Amm2 BaTiO3(100) on Cmc21 SrBi2Ta2O9(100); r2SCAN+rVV10; shortest distance across: 1.98 Å
GaAs/Al0.75Ga0.25As on GaAs(001); HSE06+SOC; electron barrier from the first layer into the second: 0.223 eV; hole barrier from the first layer into the second: 0.434 eV; calculated first layer's gap: 1.30 eV; calculated second layer's gap: 1.96 eV
YScO3/SrZrO3 on BiScO3(001); a dielectric-dependent hybrid+SOC; hole barrier from the first layer into the second: 0.637 eV; calculated first layer's gap: 6.38 eV; calculated second layer's gap: 5.88 eV
Ag(001) on YF3(111) (β-YF3 structure); r2SCAN+rVV10 with HSE06 band edges; electron barrier: 3.95 eV
ZrMo2(111)/Be2C(111) interface; r2SCAN+rVV10; shortest distance across: 2.43 Å; interface dipole: 2.05 eV
YZn(100)/BaTe(100); r2SCAN+rVV10 with HSE06 band edges (remark: this method failed a lab check: a barrier's change between two metals on one substrate); electron barrier: 0.0453 eV; hole barrier: 2.00 eV
Cd3Au on top of a-Al2O3; r2SCAN with HSE06 band edges (remark: a learned potential made the glass; doubtful); hole barrier: 4.50 eV
Ba4P2O (space group Cmce); r2SCAN+rVV10; formation energy: -1.72 eV per atom
monolayer Sb2Te3 on Cd(0001); r2SCAN+rVV10; unrelaxed work of separation: 0.489 J/m²; spacing: 3.19 Å; work function of the contact: 3.89 eV; change of vacuum level on adding the sheet: 0.270 eV
Y5Hf3N8 (space group R-3m); r²SCAN; strain at the best match to ZnO(0001) that keeps its symmetry: 3.1 %; smallest cell that fits ZnO(0001) within 2%: 118 Å²; strain at the best simple match to ZnO(0001) that keeps its symmetry: 3.1 %; strain at the best simple match to ZnO(0001): 3.1 %
P213 RhSi(110) on F-43m YPtSb(110); r2SCAN+rVV10 (remark: this method failed a lab check: work of separation); work of separation: 2.47 J/m²
Ir3Si4(100)/NbAu2(10-10) interface; r2SCAN+rVV10; work of separation: 4.05 J/m²; shortest distance across: 2.43 Å; contact potential: 0.354 eV
P63/mmc Li3As(0001) on P63mc CdS(11-20); r2SCAN+rVV10; work of separation: 0.714 J/m²; shortest distance across: 2.33 Å; interface dipole: -1.49 eV
trigonal ZnMg2As2 (space group P3m1, #156); r²SCAN; formation energy: -0.60 eV per atom
Pt5Se4(001)/Cu(111) interface, lattice match 2; r2SCAN+rVV10; work of separation: 1.99 J/m²; shortest distance across: 2.37 Å; contact potential: 0.488 eV
Cs2Se3(010) on NiO(100); r2SCAN+rVV10 with HSE06 band edges; valence offset (film less substrate): 0.287 eV; conduction offset (film less substrate): -2.70 eV